DFT results

Within DFT (PBEsol), the band of the Si-C stretch of CH3 bonded to Si (mixed with the wag of SiH2 bonded to C and Si; one mode per cell) at the reacting site after the step SiH3CH3(g) → SiH2CH3* + H* (at two bonded surface atoms (bare Si and bare Si)) on otherwise H-covered Si(110) (1.3 nm² cell) (remark: not checked against measurements; the product may have lower forms) is found to have a surface-normal component of the infrared intensity per cell of 15 km/mol. The band of the O-H stretch of OH bonded to Hf and Zr (one mode per cell) at the reacting site after the step Hf-O-H* + ZrCl4 → Hf-O-ZrCl3* + HCl (earlier: HfCl4 binds at O-H and loses Cl as HCl, then H2O replaces the grafted group's Cl with OH, releasing HCl (three times)) on α-cristobalite SiO2(101) surface with 4.9 single silanol groups per nm² (A_cell = 1.6 nm²) was studied in DFT (PBEsol) (remark: not checked against measurements; the product may have lower forms; rough, from few k-points), where its IIR per cell (in-plane, x + y) equals 120 km/mol.